Calculations on an unsupported (011) nanosheet comprising 8 cationic layers of orthorhombic Pca21-Hf₀.₅Zr₀.₅O₂ (polar axis c, Hf and Zr in alternate planes, at -3% biaxial strain, bare, faces named by its polarization as cut) with r2SCAN+rVV10 (remark: not checked against measurements; the film left that phase as it relaxed, and what it became depends on the search) yield an excess normal force per unit width per face along the 5.09 Å cell edge (positive in tension) of -3.01 N/m, a half the slab's total excess 2D stress perpendicular to the 5.09 Å lattice vector (tensile positive) of 11.43 N/m and an abs. excess shear stress (per face, along the 5.09 Å cell axis) of 0.28 N/m.